Calculated properties

[GGA-PBE] HfSnO4 (No. 65), (100) surface, 10.3 Å film: valence band maximum below the vacuum level = 7.25 eV
[HSE] ordered Ge1.5Si1.5N4 (No. 146), neutral vacant Si site, 28-atom cell: calculated largest Eg near the Fermi energy = 1.828 eV, calculated gap between the highest occupied and lowest unoccupied levels = 1.474 eV, total spin moment per cell = 4 Bohr magnetons, maximum local spin moment = 0.569 Bohr magnetons